Calculated properties

We ran r2SCAN on Mn3Ga (Fm-3m) and found that its shear modulus is 40 GPa and its Young's modulus is 106 GPa.